HSE06 hybrid DFT predicts that a Ba substitutional on Hf in baddeleyite-type HfO2 (charge -1, spin 1/2, about C1 symmetry, nucleus: Ba with 8 O at 2.38 to 3.27 Å, part of the defect, 4.43 Å from the atom with the most spin) (remark: this charge is never the stable one; the isotropic part lacks core polarization) has a principal ¹³⁷Ba hyperfine value (smallest in size) of 59.7 MHz, a principal ¹³⁷Ba hyperfine value (middle in size) of 60.2 MHz and a principal ¹³⁷Ba hyperfine value (largest in size) of 144 MHz.